According to r2SCAN meta-GGA, CaAg₂SnSe₄ (I4̄, no. 82) has an E_form of the lowest-energy stoichiometric antisite pair of 0.16 eV.
According to HSE06 hybrid DFT, SrZnO₂ (Pnma, no. 62) has an E_form of the lowest-energy stoichiometric antisite pair of 2.53 eV.
At the r2SCAN meta-GGA level, Li₃Ni₄Si₂ (P3̄m1, no. 164) shows an E_form of the lowest-energy stoichiometric antisite pair of 0.67 eV.
At the r2SCAN meta-GGA level, KInTe₂ (I4/mcm, no. 140) (elements: metals) shows an E_form of the lowest-energy stoichiometric antisite pair of 2.73 eV.
According to r2SCAN+rVV10, Ag2HgSiSe3S (Pmn21) (elements: metals) has an E_form of the lowest-energy stoichiometric antisite pair of 0.13 eV.
According to r2SCAN meta-GGA, GdPd (Pm3̄m, no. 221) has an E_form of the lowest-energy stoichiometric antisite pair of 2.33 eV.
According to r2SCAN+rVV10, HgIn₂S₄ thiospinel has an E_form of the lowest-energy stoichiometric antisite pair of 0.79 eV.
At the r2SCAN meta-GGA level, MgHf₄N₅ (I4/m, no. 87) shows an E_form of the lowest-energy stoichiometric antisite pair of 0.29 eV.
At the r2SCAN meta-GGA level, VFe₃Si₂ (C2/m, no. 12) (elements: metals) shows an E_form of the lowest-energy stoichiometric antisite pair of 0.72 eV.
At the r2SCAN meta-GGA level, Pa₃Mn₂Al₃ (C2/m, no. 12) shows an E_form of the lowest-energy stoichiometric antisite pair of 1.47 eV.
According to r2SCAN meta-GGA, TiAlGe (Cmcm, no. 63) has an E_form of the lowest-energy stoichiometric antisite pair of 0.04 eV.
According to r2SCAN meta-GGA, Nb₃GaN (Cmcm, no. 63) has an E_form of the lowest-energy stoichiometric antisite pair of 4.34 eV.
At the r2SCAN meta-GGA level, CaAg6Ga2 (P4/mmm) shows an E_form of the lowest-energy stoichiometric antisite pair of 0.29 eV.
At the r2SCAN meta-GGA level, BaCu₂Sb₂ (P4/nmm, no. 129) shows an E_form of the lowest-energy stoichiometric antisite pair of 1.66 eV.
At the r2SCAN meta-GGA level, SrCaGe (Pnma, no. 62) shows an E_form of the lowest-energy stoichiometric antisite pair of 0.38 eV.
According to r2SCAN meta-GGA, AgZnGaTe3 (C2221) (elements: metals) has an E_form of the lowest-energy stoichiometric antisite pair of 0.19 eV.